Calculated properties

| compound | symmetry | case | method | remark | substitution energy E_sub [eV] |
|---|---|---|---|---|---|
| Ru₂GaB | P2₁/m | Zn atom occupying a Ga lattice site, 1 in 8 | SevenNet-0 (machine-learned potential) | - | 0.47 |
| SnHg₃S₄ | I-42m | In atom occupying a Sn lattice site, 1 in 4 | PET-OMAD-S (machine-learned potential) | - | -0.74 |
| hR24-WB3 | R-3m | C substituting for B, 1 in 24 | LAK | doubtful: it includes the strain energy of another functional's geometry | 1.52 |
| ScZrRuIn | P4mm | Ti atom occupying a Sc lattice site, 1 in 8 | PBEsol | - | 0.60 |
| Zn₃Ta₂O₈ | C2/c | Cu atom occupying a Zn lattice site (site 2 of 2), 1 in 6 | r2SCAN+D3(BJ)-ATM | - | 2.47 |
| TaWGeSi₃ | P4mm | vanadium atom occupying a W lattice site, 1 in 4 | PET-OMat-S (machine-learned potential) | - | -0.32 |
| γ-Nb₄N₃ | I4/mmm | Y atom occupying a Nb lattice site (5-fold site), 1 in 20 | PET-OMAD-S (machine-learned potential) | - | -0.83 |
| Zr₅ZnSn₃ | P6₃/mcm | In atom occupying a Sn lattice site, 1 in 12 | HSE06 | doubtful: it includes the strain energy of another functional's geometry | 0.87 |
| Hf₂S | P6₃/mmc | Re atom occupying a Hf lattice site, 1 in 16 | PBEsol | - | 2.21 |
| wurtz-stannite Cu₂CdSiS₄ | - | Fe atom occupying a Cu lattice site, 1 in 8 | HSE06 | doubtful: it includes the strain energy of another functional's geometry | 0.45 |
| SrY₂O₄ | Cmcm | Ca atom occupying a Sr lattice site, 1 in 4 | HSE06 | doubtful: it includes the strain energy of another functional's geometry | -0.08 |
| Sc₅Sn₃ | P6₃/mcm | Ga atom occupying a Sn lattice site, 1 in 12 | LDA | doubtful: it includes the strain energy of another functional's geometry | 0.46 |